First-principles data

Fe$_{4}$N (Pm$\bar{3}$m, no. 221)
functional: PBE
magnetization M: 2.03 Bohr magnetons per atom
experiment: saturation moment per atom = 1.8 μB (γ', 0 K)

La$_{4}$N$_{2}$O$_{3}$ (Pnnm, no. 58)
functional: MACE-MPA-0+D3(BJ) (machine-learned potential)
lowest optical-branch frequency at the BZ center (negative for an imaginary mode): 18.45 cm^-1

BaSrRu2O6 (Imm2)
functional: revPBE
magnetization M: 0.38 Bohr magnetons per atom

Pd2CuIn (P3m1)
functional: PET-MAD-S 1.6 (machine-learned potential)
ΔE$_{f}$: 0.03 eV per atom

Ge$_{4}$Hf$_{4}$NiPt$_{3}$ (R3m, no. 160)
functional: PBEsol
hole effective mass (harmonic mean over directions): 0.414 mₑ

In4GaP2As3 (Imm2), +1% biaxial strain in the (100) plane
functional: PBE
cell volume per atom: 27.5 A^3/atom

Pb$_{4}$SnTe$_{5}$ (I4/mmm, no. 139)
functional: revTPSS
calculated E$_{g}$^dir: 0.535 eV
experiment: Pb0.8Sn0.2Te (alloy, Fm-3m): band gap = 0.21 eV (300 K, p-type, electrolyte contact, near-surface region, capacitance-voltage extrapolation)

RhCo (R-3m)
functional: r2SCAN
magnetization M: 1.38 Bohr magnetons per atom